formula & symmetry & system & theory & remark & result \\
\hline
Sc₂CH₂ & P3̄m1, no. 164 & - & rSCAN & - & density of electronic states g(E) within roughly 0.2 eV on either side of the Fermi level 0.112 states/eV per atom \\
AgMg2GaSe4 & I-42m & - & PBEsol & - & C13 46.22 GPa; C33 62.83 GPa; C44 21.86 GPa; Poisson's ratio (Voigt–Reuss–Hill average) 0.362; polycrystalline P-wave velocity 4.094 km/s; transverse sound velocity vt of the polycrystalline aggregate 1.905 km/s \\
Ga2Al3P5 & R3m & - & LDA & - & mean atomic volume 20.0 Å^3/atom \\
Zn₃AuMg₂ & R3̄m, no. 166 & - & r2SCAN & - & mean atomic volume 16.5 Å^3/atom \\
ZrGe & Cmcm & -1.5% biaxial strain in the (001) plane & r2SCAN & - & density of electronic states g(E) within roughly 0.2 eV on either side of the Fermi level 0.335 states/eV per atom; mean Fermi velocity ⟨vF⟩ 4.212 10⁵ m/s; strain energy Es 6.353 meV atom⁻¹; direction-averaged in-plane stress σip (positive for tension) -3.690 GPa \\
Ac₄SeS₃Te₂ & Cm, no. 8 & - & MACE-MPA-0+D3(BJ) (machine-learned potential) & - & Hill shear modulus 23.15 GPa; E_VRH 61.37 GPa; highest zone-center phonon frequency of the computed cell 252.2 cm⁻¹; Ac₂S₂Te–Ac₂Se₂Te mixing energy (P3̄m1 endmembers as reference) 5.714 meV atom⁻¹; transverse sound velocity vt of the polycrystalline aggregate 1.823 km/s; Debye temperature from elastic constants 191.8 K \\
InCuGe₂O₆ & R3, no. 146 & - & r2SCAN+rVV10 & - & mean atomic volume 10.0 Å^3/atom \\
Al₄CuIr & C2/m, no. 12 & - & r2SCAN & - & ⟨d⟩ from the Cu site to its 12 NNs 2.708 angstrom \\
ZnCuSr₂ & R3m, no. 160 & +1.2% axial strain in the [112̄0] direction & r2SCAN & - & mean atomic volume 32.9 Å^3/atom \\
Cu₂Zr₂Si₂AsP & P4mm, no. 99 & - & PBEsol & - & incompressibility 146 GPa \\
BeZn3Se4 & P-43m & - & PET-OMAD-S (machine-learned potential) & - & mean atomic volume 20.9 Å^3/atom \\
GeSiC₂ & P4̄m2, no. 115 & - & PBEsol on HSE06 bands with spin–orbit coupling & doubtful & mean mobility of electrons over crystal directions at 300 K 1398 cm² V⁻¹ s⁻¹; electron mobility perpendicular to the c axis at 300 K 1055 cm² V⁻¹ s⁻¹; isotropically averaged hole mobility (T = 300 K) 394.3 cm² V⁻¹ s⁻¹; basal-plane hole mobility at 300 K 397.4 cm² V⁻¹ s⁻¹; μh (∥ c, 300 K) 388.2 cm² V⁻¹ s⁻¹ \\
Ag₂Ba₂SeTeF₂ & P4mm, no. 99 & - & PET-MAD-S 1.6+D3(BJ) (machine-learned potential) & without LO-TO splitting & highest phonon wavenumber at q = 0 (without LO–TO splitting) 259 cm⁻¹ \\
SrSb2SnO6 & R3 & +4.5% uniaxial strain along [0001] & GW (G₀W₀@r2SCAN) & - & calculated smallest valence-to-conduction band gap at the same k-point 4.929 eV \\
Si₅C & P3m1, no. 156 & (0001) in-plane biaxial strain of +1.6%, no out-of-plane cell relaxation & Tersoff (force field) & - & lowest zone-centre optic mode frequency (negative when imaginary) 133.0 cm⁻¹ \\
CuNiZn & Imma, no. 74 & - & PET-OMat-S (machine-learned potential) & without LO-TO splitting & highest phonon wavenumber at q = 0 (without LO–TO splitting) 388 cm⁻¹ \\